Calculated properties

CH3OH(ads) on CO-precovered Ir(111) with a CO areal density of 3.9 × 10^14 cm⁻², supercell area of 1.03 nm²
functional: rev-vdW-DF2
nearest surface Ir distance from adsorbate O: 2.28 Å
intra-adsorbate C–H bond length: 1.10 Å
intra-adsorbate C–O bond length: 1.45 Å
intra-adsorbate O–H bond length: 0.98 Å